DFT results

Q: What does r²SCAN+rVV10 give for a short-circuited IrAl(110)/wurtzite AlN(0001)/IrAl(110) capacitor (8 cation planes thick, CsCl-type IrAl strained to fit the film, abrupt single-domain model, polarized from bottom to top, with one N vacancy in the outermost layer at the bottom interface, one per 83 Å², neutral cell, planes counted from the interface that the polarization points away from) (remark: not checked against measurements; the electrode is strained by up to 5.8%; an electrode reconstructed)?
A: The out-of-plane polar displacement of cations relative to anions in cation layer 7 is 0.59 Å and the out-of-plane polar displacement of cations relative to anions in cation layer 8 is 0.62 Å.